DFT results

* CdMnNb$_2$O$_7$ (cadmium manganese niobium oxide) (space group Ima2): r2SCAN meta-GGA maximum atom-resolved spin moment 4.580 μB
* Sr$_5$Fe$_2$MoO$_{10}$ (strontium iron molybdenum oxide) (space group I4/mmm): PBE+U maximum atom-resolved spin moment 4.250 μB